Calculations on ordered Cd₀.₅Zn₀.₅Se [P4̄m2, tetragonal] with Stillinger-Weber (force field) yield a cell volume per atom of 25 Å^3/atom. With DFT (PBE), we obtain for K₃P [P6₃/mmc, hexagonal] (+3.6% shear deformation between [11̄00] and [0001]) (remark: doubtful: the gap is so narrow that the bands may be inverted) an effective mass of electrons of 0.11 m0. With DFT (PBE), we obtain for Sr₂ZrRuO₆ [I4/m, tetragonal] a heat of formation of -2.6 eV per atom. Calculations on SnO₂ [P4₂/mnm, tetragonal] (lattice fixed to that of TiO₂) with HSE06 hybrid DFT yield a calculated lowest direct bandgap of 4.919 eV. Experimentally, unstrained SnO2 (tetragonal, P42/mnm) has a band gap of 3.6 eV. With DFT (PBEsol), we obtain for YGaAl2O6 [Pm] a mean first-shell distance at the Y site of 2.209 Å. With MACE-MPA-0 (machine-learned potential), we obtain for CaAu₅ [F4̄3m, cubic] a cell volume per atom of 20 Å^3/atom. Calculations on ScTaO₄ [C2/c, monoclinic] (10 GPa) with PET-OMAD-S (machine-learned potential) yield a ΔH relative to P4̄m2 of -43.72 meV atom⁻¹. Calculations on Pb₃C₂Ge [I4̄m2, tetragonal] with r2SCAN meta-GGA (remark: doubtful) yield a mean density of states in a window of roughly ±0.2 eV centred on EF of 0.229 states/eV per atom. Calculations on Mn₇Co₅O₁₆ [C2, monoclinic] with r2SCAN meta-GGA yield a maximum atom-resolved spin moment of 4.380 μ_B. Calculations on CsCeO₂ [P4/mmm, tetragonal] with MACE-MPA-0 (machine-learned potential) (remark: doubtful: it relaxed to a cell whose proportions differ from the given one's by over 8%) yield a G_VRH of 29.99 GPa, an E_VRH of 73.34 GPa, a Poisson's ratio (Voigt–Reuss–Hill average) of 0.223, a longitudinal wave velocity of the polycrystalline aggregate of 4.065 km s⁻¹, a polycrystalline transverse sound velocity of 2.428 km s⁻¹ and a Debye characteristic temperature from elastic data of 274.0 K. With r2SCAN meta-GGA, we obtain for ZrTi₂VSi₄ [Pmmm, orthorhombic] (3 GPa) a d_max from Si to its first coordination shell of 2.938 Å and a volume change of -2.153 %. Calculations on a two-dimensional (2D) nanosheet of Hf₃SeS₅ with DFT (PBEsol) yield a valence band maximum below the vacuum level of 6.1 eV. With r2SCAN+D3(BJ)-ATM, we obtain for β-Nb2N [P-31m] (-1.2% biaxial strain in the (0001) plane) a mean density of states in a window of roughly ±0.2 eV centred on EF of 0.357 states/eV per atom. With MS2, we obtain for SiO2 [Fd-3m] (at 3 GPa) an effective mass of electrons of 0.60 m0. Experimentally, SiO2 (amorphous) has an electron mass of 0.5 m_e (film, tunnelling effective mass, thermally grown thin oxide, Fowler-Nordheim tunnelling). Calculations on HfPtS₄ [P2/m, monoclinic] with PBE+D3(BJ) yield a cell volume per atom of 20 Å^3/atom. Calculations on SrCa₆Si [P4/mmm, tetragonal] with DFT (PBEsol) yield a cell volume per atom of 35 Å^3/atom.